Simulation summary

r2SCAN+rVV10 run on diamond(110) with H covering the rest of the surface, reaction PH2* → PH* + H* (decomposition of an adsorbed fragment; the group's H moves to a surface C atom that is bonded to its site) at two bonded surface atoms (C-PH2 and bare C), computational cell spanning 1.07 nm^2 (remark: charges from the smooth valence density) finished: Bader charge on the reacting C atom in the transition state = -0.07 e, Bader charge on the reacting P atom in the transition state = 0.76 e, Bader charge on the reacting H atom in the transition state = -0.07 e